Simulation summary

formula; symmetry; case; method; median mean free path of heat carriers [nm]; κ-weighted median phonon speed [km/s]; median lifetime of heat-carrying phonons [ps]
ZrSe2S; P21/m; at 300 K; r2SCAN+rVV10; 61; 2.3; 22
MgLi₂Si; P4̄3m; at T = 300 K; r2SCAN; 14; 4.7; 3.2
V₂Sr₂O₇; P1̄; at T = 600 K; r2SCAN; 5.2; 2.6; 1.8
GaBaSb; P3m1; at T = 300 K; r2SCAN+rVV10; 22; 2.0; 10
CoCuO₃; R3̄; at T = 300 K; r2SCAN+U; 120; 4.1; 25
SrBi2O6; P-31m; at 300 K; r2SCAN; 40; 2.2; 16
UNa₈O₆; R3̄; at T = 300 K; r2SCAN+rVV10; 50; 2.8; 13
Ca3ScRhO6; R-3c; at 600 K; r2SCAN; 5.6; 3.6; 1.4
ordered Mg₀.₄Cd₀.₂Zn₀.₄S; I4̄m2; at T = 600 K; r2SCAN; 39; 2.5; 16
Sn₂Ni₂NbSc; R3m; at T = 300 K; r2SCAN; 60; 2.9; 19
GaLaCaO₄; Pnma; at T = 300 K; r2SCAN; 57; 2.8; 18
GeVO₄; Cmmm; at T = 300 K; r2SCAN+U; 37; 4.8; 7.1